Sn3Pd2Ni6Sb (space group Pmm2, No. 25), ε_[001] = +0.5%, uniaxial
functional: PBEsol
average DOS within approximately ±0.4 eV of the Fermi level: 0.652 states/eV per atom
energy difference ΔE with respect to the unstrained lattice: 0.178 meV/atom
uniaxial stress σ (positive in tension): 0.733 GPa

NiNa3O2 (space group P42/mnm, No. 136)
functional: LDA+SOC
average DOS within approximately ±0.4 eV of the Fermi level: 0.481 states/eV per atom
largest local spin magnetic moment μ_spin: 0.753 μ_B
magnitude of the largest atomic orbital magnetic moment: 0.100 μ_B

TaWMoN3 (space group R3), +1.5% uniaxial strain along [0001]
functional: r2SCAN
average DOS within approximately ±0.4 eV of the Fermi level: 0.417 states/eV per atom
energy difference ΔE with respect to the unstrained lattice: 4.705 meV/atom
uniaxial stress σ (positive in tension): 9.896 GPa

HfSi5C3Ge3 (space group P3m1)
functional: GFN1-xTB (tight binding)
average DOS within approximately ±0.4 eV of the Fermi level: 0.360 states/eV per atom

C8H7Cl4N2O2 (space group P21/m), at 1.5 GPa
functional: r2SCAN+D3(BJ)
average DOS within approximately ±0.4 eV of the Fermi level: 0.046 states/eV per atom

Zn4Ni2ScY5 (space group C2/m, No. 12), +2% isotropic strain within the (001) plane
functional: r2SCAN+rVV10+SOC
average DOS within approximately ±0.4 eV of the Fermi level: 0.649 states/eV per atom

CuAg2CaF8 (space group I-4, No. 82), fixed BaAg2CuF8 cell
functional: PBEsol
average DOS within approximately ±0.4 eV of the Fermi level: 0.405 states/eV per atom
spin polarisation in the vicinity of the Fermi level: 16.95 %
largest local spin magnetic moment μ_spin: 0.210 μ_B

NiCo3Se4S4 (space group C2/m, No. 12)
functional: rVV10
average DOS within approximately ±0.4 eV of the Fermi level: 0.686 states/eV per atom

Al2Ag6Ni3Ir (space group P3m1, No. 156), fixed IrNi3Cu6Al2 cell
functional: LDA
average DOS within approximately ±0.4 eV of the Fermi level: 0.450 states/eV per atom

PdPb (space group Pnma), on the lattice of PdSn
functional: PBEsol
average DOS within approximately ±0.4 eV of the Fermi level: 0.305 states/eV per atom

Zr2WTiTe8 (space group C2/m)
functional: rev-vdW-DF2
average DOS within approximately ±0.4 eV of the Fermi level: 0.571 states/eV per atom

GaNbZrC (space group P3m1, No. 156)
functional: r2SCAN
average DOS within approximately ±0.4 eV of the Fermi level: 0.332 states/eV per atom